Simulation summary

compound & symmetry & case & functional & remark & substitution energy [eV] \\
\hline
AlPd$_{5}$Mg$_{2}$ & Pbam, #55 & Cd$_{Mg}$ center, 1 in 8 & PET-OMAD-S (machine-learned potential) & - & 0.89 \\
InS & Pnnm, #58 & Ni$_{S}$ center, 1 in 16 & r2SCAN+rVV10 & doubtful: it relaxed to a cell whose proportions differ from the given one's by over 8% & 3.14 \\
AlWBa$_{2}$O$_{6}$ & Fm-3m, #225 & Ga$_{Al}$ center, 1 in 4 & r2SCAN+SOC & - & 2.99 \\
Nb$_{4}$Ti$_{4}$Si$_{5}$Ge$_{3}$ & Pm, #6 & Pb$_{Si}$ center (site 3 of 5), 1 in 10 & MS-B86bl & doubtful: it includes the strain energy of another functional's geometry & 2.09 \\
L21 AlCo$_{2}$Nb & - & Cd$_{Nb}$ center, 1 in 8 & GGA-PBEsol & - & 1.29 \\
Cu$_{3}$FeO$_{6}$ & Cmmm, #65 & F$_{O}$ center (4-fold site), 1 in 18 & r2SCAN+rVV10 & not the ground state; doubtful: the cell isn't fully relaxed & -2.27 \\
A15 V3Ge & Pm-3n & Nb substituting for Ge, 1 in 8 & MACE-MPA-0 (machine-learned potential) & - & 1.61 \\
CuZnP2O7 & C2 & As substituting for O (site 1 of 4), 1 in 28 & r2SCAN+rVV10 & doubtful: it includes the strain energy of another functional's geometry & 5.77 \\
Ge$_{11}$Si & C2, #5 & As$_{Si}$ center, 1 in 4 & HSE06 & doubtful & 0.77 \\
In$_{3}$RhCa$_{2}$ & R-3m, #166 & Sr$_{Ca}$ center, 1 in 8 & r2SCAN+D3(BJ) & - & 0.23 \\
Al$_{2}$GaY & P4/mmm, #123 & Sn$_{Al}$ center, 1 in 16 & r2SCAN+SOC & doubtful: it includes the strain energy of another functional's geometry & 0.16 \\
RhTi$_{3}$ & Cmcm, #63 & Nb$_{Ti}$ center (site 1 of 2), 1 in 24 & GGA-PBEsol & - & 0.07 \\
AlMoN$_2$Ta$_2$ & P2$_1$/m & Zr$_{\mathrm{Ta}}$ (site 1 of 2), on 1 of 8 sublattice sites & r2SCAN+SOC & doubtful: it includes the strain energy of another functional's geometry & -1.47 \\
PtS & P42/m & Lu substituting for Pt (site 1 of 3), 1 in 16 & GGA-PBEsol & - & -2.51 \\
monoclinic Nb6C5 & C2/m & V substituting for Nb (site 1 of 2), 1 in 18 & r2SCAN+SOC & doubtful: it includes the strain energy of another functional's geometry & 0.51 \\
Co$_{5}$W & P-62m, #189 & Ta$_{W}$ center, 1 in 6 & r²SCAN & doubtful & -0.59 \\
MoHfN$_{2}$ & P312, #149 & vanadium dopant on a Mo site (site 3 of 3), 1 in 9 & PET-MAD-S 1.6 (machine-learned potential) & - & -0.84 \\
GaCdSbTe & R3m, #160 & Al$_{Ga}$ center, 1 in 7 & PET-MAD-S 1.6 (machine-learned potential) & - & -0.16 \\
η-Fe$_{5}$Si$_{3}$ & - & Sb$_{Fe}$ center (15-fold site), 1 in 20 & r²SCAN & - & 3.02 \\
Ga$_{4}$Ag$_{8}$Sr & P-1, #2 & Li$_{Ag}$ center (10-fold site), 1 in 16 & r²SCAN & - & -0.51 \\
Al$_{2}$Ge$_{2}$O$_{7}$ & P2$_{1}$/m, #11 & In$_{Ge}$ center (site 1 of 2), 1 in 8 & vdW-DF & doubtful: it includes the strain energy of another functional's geometry & 1.92 \\
RaAs$_{3}$ & C2/m, #12 & Cs$_{Ra}$ center, 1 in 8 & PET-MAD-S 1.6 (machine-learned potential) & - & 1.15 \\
wolframite-type InVO4 & P2/c & Sb substituting for In, 1 in 4 & GGA-PBEsol & - & 0.94 \\
AlAgSe$_{2}$ & P-4m2, #115 & Zn$_{Ag}$ center, 1 in 8 & HSE06 & doubtful: it includes the strain energy of another functional's geometry & 0.86 \\
Hg$_{3}$AsS$_{4}$Br & P6$_{3}$mc, #186 & Tl$_{Hg}$ center, 1 in 12 & vdW-DF-C09 & doubtful: it includes the strain energy of another functional's geometry & 0.57 \\
Sc4CoAl3 & P4/mmm & Ir substituting for Co, 1 in 4 & PET-OMat-S (machine-learned potential) & doubtful: it relaxed to a cell whose proportions differ from the given one's by over 8% & -1.32 \\
Sn$_{2}$Pt$_{9}$Sb & P4/mmm, #123 & Al$_{Pt}$ center (site 2 of 4), 1 in 18 & PET-OMat-S (machine-learned potential) & - & -0.92 \\
Cd$_{8}$SeTe$_{7}$ & P3m1, #156 & As$_{Se}$ center, 1 in 4 & GGA-PBEsol & - & 1.81 \\
beta-B$_{3}$Si & - & S$_{Si}$ center (site 2 of 2), 1 in 8 & rMS-RPBEl & - & -0.09 \\
Al$_{8}$Pd$_{4}$Sr & C2/m, #12 & Pt$_{Pd}$ center, 1 in 8 & MACE-MPA-0 (machine-learned potential) & - & -0.44 \\
Co$_{4}$MoTi$_{5}$ & P4/mmm, #123 & Hf$_{Ti}$ center (site 2 of 3), 1 in 20 & GGA-PBEsol & - & 0.17 \\
Rh$_{7}$Yb$_{4}$Sb$_{6}$ & Im-3m, #229 & Pb$_{Sb}$ center, 1 in 24 & r²SCAN & - & 0.96 \\